Calculated properties

Q: What does r2SCAN give for an atomically thin sheet of La2GeBr2?
A: The ionisation energy is 4.89 eV.

Task: estimate the r2SCAN result for a sheet of Bi2S3.
Answer: ionisation energy 6.66 eV